Simulation summary

* H_O (one H on an O site) in amorphous In-W-Zn oxide with In:W:Zn = 3:1:2: r2SCAN meta-GGA (remark: a learned potential made the glass; not checked against measurements; leaves out levels buried in the valence band) σ_sites of the occupied KS defect level, charge -1 0.29 eV